crystal	symmetry	case	method	remark	result
PdAuSn<sub>6</sub>Sb<sub>2</sub>	-	(100) surface slab, ≈12-Å-thick layer with the outermost Sn substituted by Bi, indices in the ordered crystal's lattice basis	PBEsol	-	mean distance to the nearest neighbour 2.826 Å; height between the outermost atoms 9.437 Å; distance from a replaced site to the nearest atom of the rest of the film 2.879 Å
(110) MnRhCoGa surface	F-43m, no. 216	6.2 Å thick layer	PBEsol	-	mean distance to the nearest neighbour 2.450 Å; distance between the film's outermost nuclei 4.346 Å; shortest distance between two atoms 2.355 Å
(010) Cs<sub>4</sub>PtO<sub>4</sub> surface	C2/m, no. 12	9.9 Å thick layer	r²SCAN	-	mean distance to the nearest neighbour 2.332 Å; distance between the film's outermost nuclei 9.117 Å; shortest distance between two atoms 1.877 Å
(010) Cu<sub>2</sub>SiSe<sub>3</sub> surface	Cc, no. 9	11.6 Å thick layer	r²SCAN	-	mean distance to the nearest neighbour 2.299 Å; distance between the film's outermost nuclei 10.26 Å; shortest distance between two atoms 2.250 Å
(100) ThAsS surface	P4/nmm, no. 129	7.9 Å thick layer	r²SCAN	-	mean distance to the nearest neighbour 2.807 Å; distance between the film's outermost nuclei 6.470 Å; shortest distance between two atoms 2.623 Å
(010) Ru<sub>3</sub>GaAl<sub>2</sub> surface	Cmmm, no. 65	12.6 Å thick layer	r²SCAN	-	mean distance to the nearest neighbour 2.576 Å; distance between the film's outermost nuclei 10.54 Å; shortest distance between two atoms 2.562 Å
(010) V<sub>4</sub>Ni<sub>2</sub>P<sub>3</sub> surface	Amm2, no. 38	10.5 Å thick layer	PBEsol	-	mean distance to the nearest neighbour 2.288 Å; distance between the film's outermost nuclei 8.998 Å; shortest distance between two atoms 2.180 Å
(110) VSn surface	I4/mmm, no. 139	9.0 Å thick layer	r²SCAN	-	mean distance to the nearest neighbour 2.543 Å; distance between the film's outermost nuclei 7.287 Å; shortest distance between two atoms 2.347 Å
(001) Sc<sub>3</sub>Zr<sub>2</sub>Co<sub>2</sub> surface	C2/m, no. 12	22.3 Å thick layer	r²SCAN	-	mean distance to the nearest neighbour 2.526 Å; distance between the film's outermost nuclei 21.42 Å; shortest distance between two atoms 2.418 Å
Hf2TiTe6	C2/m	sheet, 2 layers	r2SCAN+D3(BJ)	-	mean distance to the nearest neighbour 2.826 Å; height between the outermost atoms 10.51 Å; mean spacing of the layers 6.947 Å
(101) CaZn surface	Pm-3m, no. 221	10.2 Å thick layer	r²SCAN	-	mean distance to the nearest neighbour 3.023 Å; distance between the film's outermost nuclei 7.981 Å; shortest distance between two atoms 3.007 Å
(110) Cd<sub>2</sub>SSe surface	I4<sub>1</sub>/amd, no. 141	3.9 Å thick layer	r²SCAN	-	mean distance to the nearest neighbour 2.523 Å; distance between the film's outermost nuclei 2.486 Å; shortest distance between two atoms 2.497 Å
(001) Pb<sub>2</sub>SO<sub>4</sub>F<sub>2</sub> surface	C2/c, no. 15	12.3 Å thick layer	HSE06	-	mean distance to the nearest neighbour 1.882 Å; distance between the film's outermost nuclei 10.66 Å; shortest distance between two atoms 1.466 Å
(110) NbNi<sub>2</sub>Al<sub>3</sub> surface	P4/mmm, no. 123	8.1 Å thick layer	r²SCAN	-	mean distance to the nearest neighbour 2.488 Å; distance between the film's outermost nuclei 6.229 Å; shortest distance between two atoms 2.386 Å
Ni4AgAl5	P4/mmm	(110) surface, 8.1 Å film	r²SCAN	-	mean distance to the nearest neighbour 2.460 Å; distance between the film's outermost nuclei 6.273 Å; shortest distance between two atoms 2.367 Å
(100) ZrPd<sub>6</sub>Au<sub>2</sub> surface	C2/m, no. 12	8.4 Å thick layer	r²SCAN	-	mean distance to the nearest neighbour 2.727 Å; distance between the film's outermost nuclei 7.108 Å; shortest distance between two atoms 2.629 Å
(100) NpOSe surface	P4/nmm, no. 129	9.5 Å thick layer	PBEsol	-	mean distance to the nearest neighbour 2.431 Å; distance between the film's outermost nuclei 8.419 Å; shortest distance between two atoms 2.116 Å
(001) Co<sub>2</sub>Ni<sub>3</sub> surface	I4/mmm, no. 139	17.5 Å thick layer	r²SCAN	-	mean distance to the nearest neighbour 2.428 Å; distance between the film's outermost nuclei 15.87 Å; shortest distance between two atoms 2.412 Å
(110) YbAu<sub>2</sub> surface	I4/mmm, no. 139	7.8 Å thick layer	r²SCAN	doubtful	mean distance to the nearest neighbour 2.964 Å; shortest distance between two atoms 2.899 Å
CsF2	-	(001) film, about 11 Å thick, with Br for the outermost F	PBEsol	-	mean distance to the nearest neighbour 2.419 Å; height between the outermost atoms 13.03 Å
(110) HfZr<sub>3</sub>Au<sub>2</sub> surface	P4mm, no. 99	4.6 Å thick layer	r²SCAN	-	mean distance to the nearest neighbour 2.815 Å; distance between the film's outermost nuclei 2.732 Å; shortest distance between two atoms 2.768 Å
(10-10) La<sub>3</sub>Pt<sub>2</sub>CuIn<sub>3</sub> surface	P-62m, no. 189	13.3 Å thick layer	r²SCAN	-	mean distance to the nearest neighbour 2.891 Å; distance between the film's outermost nuclei 11.92 Å; shortest distance between two atoms 2.736 Å
(110) SrPtIn<sub>4</sub> surface	Cmcm, no. 63	13.2 Å thick layer	r²SCAN	-	mean distance to the nearest neighbour 2.867 Å; distance between the film's outermost nuclei 12.21 Å; shortest distance between two atoms 2.662 Å
FeSeO	P21/c	(010) surface, 10.3 Å film	PBEsol	-	mean distance to the nearest neighbour 1.939 Å; distance between the film's outermost nuclei 11.54 Å; shortest distance between two atoms 1.816 Å